First-principles data

When HfZrSe4 (Pc) (+1% biaxial strain in the (010) plane) is calculated with PET-OMat-S (machine-learned potential), the strain energy per atom is 1.945 meV/atom and the mean in-plane stress (negative in compression) is 1.336 GPa.